Computed values

Y2Ni4CuAs3 in P-4m2, neutral Ni vacancy defect (site 1 of 3), supercell size: 30 atoms by HSE -> density of states within about 0.4 eV of the Fermi level 0.333 states/eV per atom
SrCaCu2As2 in P-3m1 by SevenNet-0 (machine-learned potential) -> lowest optical phonon at the zone centre (negative if imaginary) 64.94 cm⁻¹
UFeSi(010) surface in Pnma, thickness t = 5.8 Å by r²SCAN -> surface energy 1.96 J/m²
BeCdSi2P4 in Ama2 by r2SCAN+rVV10 -> computed band gap 0.00 eV
Fr2RbNbTe4(100) surface in I-42m, thickness t = 18.4 Å by HSE (remark: doubtful: the cells may differ in a second way, such as a distortion that only some of them made, so their differences needn't come from the stated change) -> surface energy 0.08 J/m²
TaRuCu2 in I4/mmm, Ni atom occupying a Ru lattice site, 1/9 substitution by SevenNet-l3i5 (machine-learned potential) -> substitution energy -0.24 eV
Ti2WMoTe8 in Pmm2, Nb atom occupying a Mo lattice site, 1/4 substitution by PET-OMat-S (machine-learned potential) (remark: doubtful: it includes the strain energy of another functional's geometry) -> substitution energy -0.65 eV
Ni2InSn in Pmm2 by HSE -> density of states within about 0.4 eV of the Fermi level 0.352 states/eV per atom